Simulation summary

With BLYP, we obtain for Se-site O (site 1 of 2) in Pb7S2Se3Te2 [P-1] (substituted fraction x = 1/6) (remark: doubtful: it includes the strain energy of another functional's geometry) a substitution energy of -0.78 eV.